According to rev-vdW-DF2, substitutional Hf on one Si site 0.4 Å below the Si-terminated ZrSi2(021) surface (setting with b > a > c) has a height of Hf above the clean surface's top atoms of 0.07 Å, a displacement of Hf from the lattice site of 0.78 Å, a distance from Hf to the nearest Si of 2.60 Å, a distance from Hf to the nearest Zr of 2.85 Å, a Bader charge of Hf of 0.67 e and a largest displacement of a host atom of 0.34 Å.

According to rev-vdW-DF2, Hf_Ta in ε-TaN(10-11) (N termination, site depth 0.9 Å) has a height of Hf above the clean surface's top atoms of -0.78 Å, a displacement of Hf from the lattice site of 0.11 Å, a distance from Hf to the nearest N of 2.08 Å, a distance from Hf to the nearest Ta of 2.95 Å, a Bader charge of Hf of 1.64 e and a largest displacement of a host atom of 0.14 Å.